1. monoclinic Al2ScInO6 [Cm, no. 8]: MACE-MPA-0 (machine-learned potential) enthalpy of formation -2.79 eV per atom
2. Sn2Ti2ZrS10, sheet: hybrid DFT (HSE06) ionization potential (IP) 7.09 eV
3. monoclinic W2InCuO8 [P2, no. 3], nitrogen substitutional on oxygen (site 3 of 4), 1 in every 16 substituted: r²SCAN+D3(BJ)-ATM total spin magnetic moment of the cell 1 μB, largest local magnetic moment (spin contribution) 0.475 μB
4. orthorhombic CoFe6MnB4 [Cmm2, no. 35], neutral vacant iron site (next to 4 B, 10 Fe and 1 Mn), 36-site supercell: hybrid DFT (HSE06) D(E) averaged from about 0.4 eV below to about 0.4 eV above E_F 0.255 states/eV per atom, electron spin polarization in an energy window around E_F -15.69 %, total spin magnetic moment of the cell 57.41 μB, largest local magnetic moment (spin contribution) 3.439 μB